Simulation summary

| Crystal | Space group | Method | Remark | Result | expt. |
|---|---|---|---|---|---|
| Cr2(CN2)3 | R-3c | PBEsol+U, of the electrons alone, at long wavelengths | - | linear birefringence 1.391; real part of the refractive index 2.703 | - |
| Sc3AuBe3Si2 | P-62m | phonons alone in PBEsol, at 300 K | - | electron λ_mfp(300 K) 19.3 nm | - |
| tungsten(VI) oxide | Cmcm | r²SCAN, of the electrons alone, at long wavelengths | - | linear birefringence 0.322; real part of the refractive index 2.272 | WO3 (P21/c): size of the birefringence 0.42 (single crystal, 298 K, maximum birefringence, modified Chaulnes method), refractive index 2.3 |
| RbMg2GaF6 | R3m | DFT-r2SCAN | - | volume per atom 13 Å³ per atom | - |
| V4Mo2ZnSn | Pmmm | DFT-r2SCAN | the magnetic order is undecided | magnetic moment 0.0 Bohr magnetons per atom | - |
| MgAlSiN3 | Cc | DFT-HSE06 | - | theoretical energy gap 5.5 eV | - |
| SrRhSn | Pnma | DFT-PBEsol | - | volume per atom 23 Å³ per atom | - |
| potassium tetrachlorogallate | Pnna | DFT-r2SCAN | - | ω_max(Γ) without LO-TO splitting 384 cm-1; position of the strongest Raman peak between 120 and 400 cm⁻¹ 338 cm-1; differential Raman cross-section per unit volume of the most intense peak between 120 and 400 cm⁻¹ 114.4 10⁻⁹ per cm and steradian; total Raman scattering efficiency in the 120–400 cm⁻¹ range (excluding LO modes) 220.1 10⁻⁹ per cm and steradian; area of the dominant Raman band in the 120–400 cm⁻¹ window normalised to the whole-spectrum area 38 % | - |
| Fr2SnBi2 | Ibam | G0W0 with spin-orbit coupling | - | theoretical energy gap 0.6 eV | - |
| NiBi2 | C2/m | r²SCAN, from the Fermi surface | - | mean free-carrier plasma frequency ωpl 4.02 eV | - |
| Sr3Ca2Ge3 | I4cm | DFT-r2SCAN | - | enthalpy of formation -0.7 eV per atom | - |
| LiC | R-3m | DFT-r2SCAN | - | enthalpy of formation 0.1 eV per atom | Li2C2 (Immm): formation enthalpy -59.4 kJ/mol (298 K) |